Computed values

Compound & System & Theory & Remark & Initial-state Bader charge of N (no core hole) [e] & net Bader charge of the core-ionized nitrogen atom, core-hole charge included [e] \\
\hline
β-Si3N4(0001) with 6.0 NH2 and 6.0 NH per nm² & surface N atom (bonded to 2 H and Si, and to Hf of the adsorbate; 0.2 Å above the adsorbate-free surface's top heavy atom) beside the adsorbed product of the step N-H* + Hf(OtBu)4 → N-Hf(OtBu)3* + tBuOH, coverage 0.67 per nm² & r²SCAN on r²SCAN+rVV10 geometries & the product may have lower forms & -1.62 & -1.45 \\